We ran the study of adsorption in HSE06 (starting from r2SCAN's structures) on the (010) surface of orthorhombic MgSiN2 (Pna21) and found that its HSE06-calculated oxygen adsorption energy ΔE_O is 1.65 eV and its HSE06 adsorption energy of O relative to that of S is 1.977 eV.
When CNTi6 (P-31c, no. 163) is calculated with PBEsol, the cell volume per atom is 14 A^3/atom.
When Ag8AlGa7S8Se8(2-10) (P1, no. 1) is calculated with r2SCAN, the γ_surf is 0.4 J m-2.
When ZnMoN2 (P63mc) is calculated with r2SCAN, the calculated smallest valence-to-conduction band separation at the same k-point is 1.51 eV.